Relaxed structures from a DFT study of the reaction BCl2* + H* → BCl* + HCl(g) (elimination from an adsorbed fragment; the group's Cl leaves with the other site's H, and its B atom bonds to that site) at neighbouring atoms of two dimers in one row (Ge-BCl2 and Ge-H) on otherwise H-covered Ge(001)-2×1

They can include metastable forms and reference structures, such as a clean host or a free molecule. Learned potentials proposed many of the starting structures, and made any amorphous part.

A slab (BCl2Ge112H47), relaxed in r2SCAN+rVV10 with the first 64 atoms held:
162
Lattice="16.001 0 0 0 16.001 0 0 0 25" pbc="T T F"
H 2 0.829 6
H 6 0.829 6
H 10.001 0.829 6
H 14.001 0.829 6
H 2 3.171 6
H 6 3.171 6
H 10.001 3.171 6
H 14.001 3.171 6
H 2 4.829 6
H 6 4.829 6
H 10.001 4.829 6
H 14.001 4.829 6
H 2 7.171 6
H 6 7.171 6
H 10.001 7.171 6
H 14.001 7.171 6
H 2 8.83 6
H 6 8.83 6
H 10.001 8.83 6
H 14.001 8.83 6
H 2 11.172 6
H 6 11.172 6
H 10.001 11.172 6
H 14.001 11.172 6
H 2 12.83 6
H 6 12.83 6
H 10.001 12.83 6
H 14.001 12.83 6
H 2 15.172 6
H 6 15.172 6
H 10.001 15.172 6
H 14.001 15.172 6
Ge 2 2 7
Ge 6 2 7
Ge 10.001 2 7
Ge 14.001 2 7
Ge 2 6 7
Ge 6 6 7
Ge 10.001 6 7
Ge 14.001 6 7
Ge 2 10.001 7
Ge 6 10.001 7
Ge 10.001 10.001 7
Ge 14.001 10.001 7
Ge 2 14.001 7
Ge 6 14.001 7
Ge 10.001 14.001 7
Ge 14.001 14.001 7
Ge 0 2 8.414
Ge 4 2 8.414
Ge 8.001 2 8.414
Ge 12.001 2 8.414
Ge 0 6 8.414
Ge 4 6 8.414
Ge 8.001 6 8.414
Ge 12.001 6 8.414
Ge 0 10.001 8.414
Ge 4 10.001 8.414
Ge 8.001 10.001 8.414
Ge 12.001 10.001 8.414
Ge 0 14.001 8.414
Ge 4 14.001 8.414
Ge 8.001 14.001 8.414
Ge 12.001 14.001 8.414
Ge 4.031 0 9.823
Ge 7.969 0 9.823
Ge 12.032 0 9.823
Ge 15.969 0 9.823
Ge 4.03 4 9.822
Ge 7.968 4 9.822
Ge 12.033 3.999 9.821
Ge 15.97 4.001 9.823
Ge 4.03 8.001 9.822
Ge 7.969 8.001 9.823
Ge 12.032 8.001 9.822
Ge 15.97 8.001 9.823
Ge 4.032 12 9.823
Ge 7.968 12.001 9.823
Ge 12.033 12.001 9.821
Ge 15.971 12.001 9.822
Ge 2 0.001 11.15
Ge 10.001 0 11.15
Ge 10.001 3.998 11.145
Ge 10.001 7.999 11.148
Ge 2.001 12.001 11.15
Ge 10.001 12.004 11.147
Ge 2 4.001 11.151
Ge 2 8 11.151
Ge 6 0 11.32
Ge 14 0.001 11.321
Ge 5.998 4 11.32
Ge 14 4 11.319
Ge 5.999 7.999 11.32
Ge 14 8 11.32
Ge 6.001 11.999 11.323
Ge 14.001 12.003 11.318
Ge 2 2.001 12.513
Ge 9.999 2.001 12.512
Ge 2.002 6.001 12.516
Ge 10.001 5.997 12.507
Ge 2.001 10.001 12.513
Ge 10.009 10.002 12.509
Ge 2 14.001 12.513
Ge 10.001 14.001 12.512
Ge 5.999 2 12.783
Ge 13.999 2.001 12.784
Ge 5.995 6 12.781
Ge 13.999 5.999 12.782
Ge 5.998 9.996 12.787
Ge 14.002 10.004 12.779
Ge 6 14.001 12.783
Ge 14 14.001 12.783
Ge 0.117 2.001 14.073
Ge 3.882 2.001 14.073
Ge 8.117 2.001 14.072
Ge 11.881 2.002 14.073
Ge 0.115 5.999 14.07
Ge 3.882 6.003 14.081
Ge 8.116 5.998 14.057
Ge 11.88 6 14.07
Ge 0.116 10.003 14.07
Ge 3.88 10 14.077
Ge 8.126 10.001 14.067
Ge 11.886 10.009 14.071
Ge 0.117 14.002 14.072
Ge 3.882 14.001 14.073
Ge 8.119 13.998 14.07
Ge 11.882 14.001 14.074
Ge 0.752 0.001 15.333
Ge 3.247 0.001 15.333
Ge 8.751 -0.002 15.332
Ge 11.246 0.001 15.333
Ge 0.752 4.001 15.334
Ge 3.247 4.001 15.337
Ge 8.747 4.004 15.331
Ge 11.242 4.002 15.333
Ge 0.743 8.001 15.328
Ge 3.236 8.003 15.338
Ge 8.757 7.981 15.332
Ge 11.253 8.007 15.325
Ge 0.751 12.001 15.333
Ge 3.247 12.002 15.335
Ge 8.751 12 15.337
Ge 11.246 12.003 15.339
H 0.215 -0.001 16.775
H 3.783 0 16.775
H 11.782 0.002 16.776
H 0.214 4.001 16.775
H 3.783 4 16.779
H 8.212 4.006 16.773
H 11.778 4.004 16.775
H 0.205 8.002 16.769
H 3.747 8.013 16.787
H 11.775 8.004 16.773
H 0.214 12 16.774
H 3.782 12.003 16.777
H 8.208 12.013 16.775
H 11.784 12 16.78
H 8.215 15.999 16.774
B 7.978 8.056 17.221
Cl 6.59 7.078 17.639
Cl 8.659 9.133 18.417

A slab (BClGe112H46), relaxed in r2SCAN+rVV10 with the first 64 atoms held:
160
Lattice="16.001 0 0 0 16.001 0 0 0 25" pbc="T T F"
H 2 0.829 6
H 6 0.829 6
H 10.001 0.829 6
H 14.001 0.829 6
H 2 3.171 6
H 6 3.171 6
H 10.001 3.171 6
H 14.001 3.171 6
H 2 4.829 6
H 6 4.829 6
H 10.001 4.829 6
H 14.001 4.829 6
H 2 7.171 6
H 6 7.171 6
H 10.001 7.171 6
H 14.001 7.171 6
H 2 8.83 6
H 6 8.83 6
H 10.001 8.83 6
H 14.001 8.83 6
H 2 11.172 6
H 6 11.172 6
H 10.001 11.172 6
H 14.001 11.172 6
H 2 12.83 6
H 6 12.83 6
H 10.001 12.83 6
H 14.001 12.83 6
H 2 15.172 6
H 6 15.172 6
H 10.001 15.172 6
H 14.001 15.172 6
Ge 2 2 7
Ge 6 2 7
Ge 10.001 2 7
Ge 14.001 2 7
Ge 2 6 7
Ge 6 6 7
Ge 10.001 6 7
Ge 14.001 6 7
Ge 2 10.001 7
Ge 6 10.001 7
Ge 10.001 10.001 7
Ge 14.001 10.001 7
Ge 2 14.001 7
Ge 6 14.001 7
Ge 10.001 14.001 7
Ge 14.001 14.001 7
Ge 0 2 8.414
Ge 4 2 8.414
Ge 8.001 2 8.414
Ge 12.001 2 8.414
Ge 0 6 8.414
Ge 4 6 8.414
Ge 8.001 6 8.414
Ge 12.001 6 8.414
Ge 0 10.001 8.414
Ge 4 10.001 8.414
Ge 8.001 10.001 8.414
Ge 12.001 10.001 8.414
Ge 0 14.001 8.414
Ge 4 14.001 8.414
Ge 8.001 14.001 8.414
Ge 12.001 14.001 8.414
Ge 15.964 0 9.824
Ge 4.037 4.004 9.833
Ge 7.967 4.004 9.832
Ge 12.011 4.007 9.841
Ge 15.964 4 9.824
Ge 4.023 7.993 9.81
Ge 7.969 7.999 9.819
Ge 12.05 7.989 9.807
Ge 15.979 7.996 9.814
Ge 4.023 12.008 9.81
Ge 7.97 12.002 9.819
Ge 12.05 12.012 9.806
Ge 15.98 12.005 9.814
Ge 4.037 15.997 9.833
Ge 7.966 15.998 9.832
Ge 12.011 15.994 9.841
Ge 1.997 0.001 11.149
Ge 1.997 3.999 11.149
Ge 2.003 7.998 11.148
Ge 10.018 7.97 11.118
Ge 2.003 12.003 11.148
Ge 10.019 12.032 11.118
Ge 9.976 4.021 11.195
Ge 9.976 15.98 11.194
Ge 13.992 0.001 11.323
Ge 6.01 4.011 11.348
Ge 13.992 3.998 11.323
Ge 5.985 7.985 11.297
Ge 14.016 7.987 11.303
Ge 5.986 12.016 11.297
Ge 14.016 12.014 11.302
Ge 6.01 15.99 11.348
Ge 10.143 10.001 12.399
Ge 1.994 2 12.514
Ge 9.984 2 12.535
Ge 1.993 5.999 12.511
Ge 2.024 10.001 12.505
Ge 1.993 14.002 12.511
Ge 9.963 6.039 12.58
Ge 9.962 13.963 12.58
Ge 5.96 10 12.702
Ge 14.063 10.001 12.726
Ge 6 2 12.801
Ge 13.989 2 12.79
Ge 6.003 6.027 12.822
Ge 13.994 5.999 12.783
Ge 6.003 13.974 12.822
Ge 13.993 14.002 12.783
Ge 8.166 10.002 13.759
Ge 11.973 10.001 14.002
Ge 0.111 2 14.073
Ge 3.874 2 14.077
Ge 8.111 2.001 14.105
Ge 11.871 2 14.088
Ge 0.11 6.001 14.07
Ge 3.869 6.004 14.077
Ge 11.882 6.009 14.089
Ge 0.139 10.001 14.052
Ge 3.893 10.001 14.081
Ge 0.11 14.001 14.069
Ge 3.869 13.996 14.077
Ge 11.881 13.991 14.09
Ge 8.092 6.117 14.205
Ge 8.092 13.885 14.204
Ge 0.744 -0.001 15.333
Ge 3.239 -0.002 15.336
Ge 0.744 4.002 15.333
Ge 3.24 4.002 15.336
Ge 0.745 8.003 15.323
Ge 3.238 8.002 15.337
Ge 11.311 8.059 15.298
Ge 11.309 11.942 15.299
Ge 0.745 11.999 15.323
Ge 3.237 11.999 15.337
Ge 8.743 4.028 15.374
Ge 11.242 4.008 15.35
Ge 8.83 8.211 15.438
Ge 8.829 11.791 15.438
Ge 8.742 15.974 15.374
Ge 11.242 15.993 15.351
B 7.961 10 16.07
H 11.875 8.102 16.73
Cl 6.284 9.997 16.655
H 11.875 11.899 16.73
H 8.245 0.029 16.83
H 0.207 4.003 16.775
H 3.773 4.004 16.779
H 8.247 3.97 16.83
H 11.791 4.006 16.788
H 0.197 8.018 16.76
H 3.755 8 16.783
H 0.198 11.983 16.76
H 3.753 12.003 16.784
H 0.206 15.997 16.774
H 3.774 15.998 16.779
H 11.79 15.996 16.788
